Calculations on the lithium aluminum diselenide (110) surface in I-42d (10.3 Å thin film) with LAK (remark: doubtful: it includes the strain energy of another functional's geometry) yield an E_surf of 0.59 J/m^2. With HSE06+D3(BJ), we obtain for Hg substituting for In (site 1 of 4) in In4Ga4Se7Te in Pm (1 in 8) a calculated largest gap near EF of 0.876 eV and a calculated E_gap (HOMO-LUMO) of 0.000 eV. With DFT-LDA, we obtain for Ti3Co2Cu intermetallic in P-3m1 an electronic density of states near the Fermi level (within about 0.2 eV) of 1.206 states/eV per atom and a largest local magnetic moment (spin contribution) of 0.000 Bohr magnetons. Calculations on the (010) facet of Zr6IrCu5 intermetallic in Cmmm (20.4 Å thin film) with HSE06 hybrid DFT yield an E_vac − EF of 3.70 eV.